DFT results

crystal & space group & theory & result \\
\hline
GeSi₂S₆ & C2/c & r2SCAN meta-GGA & rms displacement of Ge along the a axis at 298 K 0.095 angstrom; b-axis RMS displacement of Ge at 298 K 0.100 angstrom; Ge c-axis RMS displacement at 298 K 0.113 angstrom; rms displacement of Si along the a axis at 298 K 0.099 angstrom; b-axis RMS displacement of Si at 298 K 0.095 angstrom; Si c-axis RMS displacement at 298 K 0.097 angstrom \\
Al₂Rb₂Sb₃ & C2/m & r2SCAN+rVV10 & rms displacement of Rb along the a axis at 298 K 0.150 angstrom; b-axis RMS displacement of Rb at 298 K 0.168 angstrom; Rb c-axis RMS displacement at 298 K 0.144 angstrom; rms displacement of Al along the a axis at 298 K 0.122 angstrom; b-axis RMS displacement of Al at 298 K 0.135 angstrom; Al c-axis RMS displacement at 298 K 0.116 angstrom \\